Y6ZnGe2S14 (space group P3), (10-10) surface; DFT-r2SCAN; surface energy: 0.69 J/m²
AuAl3S5 (space group P3m1), no spin; r2SCAN+rVV10; calculated least direct gap: 0.86 eV
InGaS<sub>3</sub> (indium gallium sulfide) (space group Cmc2<sub>1</sub>, No. 36), gap: G0W0, wavelength: 589, thickness: 500; an independent-particle absorption spectrum (r2SCAN, shifted to G0W0's gap); calculated height of the onset of absorption above the band gap: 0.20 eV; refractive index at 589 nm: 2.54; birefringence at 589 nm: 0.102
CrS (chromium sulfide) (space group P2<sub>1</sub>/c, No. 14); DFT-r2SCAN; formation energy: -0.88 eV per atom [observed: CrS (phase not stated): formation enthalpy = -150.5 kJ/mol (298.15 K)]
Ba<sub>2</sub>CaY<sub>2</sub>C<sub>3</sub> (barium calcium yttrium carbide) (space group P2<sub>1</sub>/m, No. 11); DFT-r2SCAN; volume: 30.8 Å³ per atom
LaSnF<sub>5</sub> (lanthanum tin fluoride) (space group P2<sub>1</sub>/m, No. 11), no spin; r2SCAN+rVV10; density: 4.98 g/cm³; cohesive energy: 5.29 eV/atom
TbH<sub>3</sub> (terbium hydride) (space group P2<sub>1</sub>3, No. 198); DFT-HSE06 (remark: 4f levels left out); calculated band gap: 0.53 eV
Li<sub>2</sub>AgAsS<sub>4</sub> (space group I-4, No. 82); DFT-HSE06; calculated least direct gap: 2.67 eV
SrTaSO<sub>7</sub> (space group P-1, No. 2); DFT-r2SCAN; volume: 13.1 Å³ per atom
CdGa<sub>2</sub>Sb<sub>2</sub>Te (space group Imm2, No. 44); DFT-r2SCAN; volume: 30.8 Å³ per atom
NaMo(PO<sub>4</sub>)F (space group C2/c, No. 15); DFT-r2SCAN; volume: 12.3 Å³ per atom
high-temperature clinoenstatite (MgSiO<sub>3</sub>) (space group C2/c, No. 15), no spin; r2SCAN+U+rVV10; density: 3.13 g/cm³ [observed: MgSiO3 (enstatite, Pbca): density = 3.19 g/cm³ (initial density before shock)]
SrNbVO<sub>6</sub> (strontium niobium vanadium oxide) (space group P-1, No. 2); DFT-r2SCAN; formation energy: -2.98 eV per atom
Ba3Sr4Gd3Y3PtTe12 (space group R3); DFT-r2SCAN; shear modulus: 22 GPa; Young's modulus: 53 GPa
MgOs<sub>2</sub>O<sub>6</sub> (magnesium osmium oxide) (space group P321, No. 150); DFT-HSE06; calculated band gap: 1.12 eV
NiPdF<sub>4</sub> (nickel palladium fluoride) (space group P2<sub>1</sub>/c, No. 14); r2SCAN+U; largest atomic moment: 1.74 μB; magnetisation: 0.00 T; lead of parallel spins over the best other order: -33 meV per magnetic atom
Co<sub>2</sub>TaO<sub>6</sub> (cobalt tantalum oxide) (space group P-31m, No. 162); DFT-r2SCAN; shear modulus: 141 GPa; Young's modulus: 363 GPa
In<sub>2</sub>B (indium boride) (space group P2<sub>1</sub>/m, No. 11); DFT-PBEsol; volume: 19.9 Å³ per atom
Sn2WO7 (space group P21/c); r2SCAN+rVV10; density: 7.49 g/cm³; energy above competing phases: 67 meV/atom; cohesive energy: 5.56 eV/atom
CuHfO3 (space group P-1); DFT-r2SCAN; largest atomic moment: 0.66 μB; magnetisation: 0.00 T; lead of parallel spins over the best other order: -12 meV per magnetic atom
Li<sub>2</sub>Ni<sub>5</sub>MnO<sub>8</sub> (lithium nickel manganese oxide) (space group P4<sub>1</sub>22, No. 91); r2SCAN+U; formation energy: -1.56 eV per atom
Ba<sub>3</sub>B<sub>2</sub> (barium boride) (space group P4/mbm, No. 127); DFT-r2SCAN; volume: 30.9 Å³ per atom
Zn<sub>3</sub>InN<sub>3</sub> (zinc indium nitride) (space group P4<sub>2</sub>/nmc, No. 137), no spin; DFT-r2SCAN; formation energy: 0.14 eV per atom
rutile-type TeO<sub>2</sub>; r2SCAN+rVV10; net magnetic moment: 0.00 μB per atom